- a-SiO₂ (4.1 OH/nm²), band of the bend of OH bonded to Hf and Si (one mode per cell) at the reacting site after the step O-H* + O-Hf(OMe)3* → (O)2Hf(OMe)2* + MeOH (earlier: Hf(OMe)4 monomer binds at O-H and loses OMe as MeOH), 1.5 nm² cell: rev-vdW-DF2 (remark: not checked against measurements; one small patch, and a learned potential made the glass; the product may have lower forms) absolute IR intensity A per cell (E-field perpendicular to the surface) 27 km/mol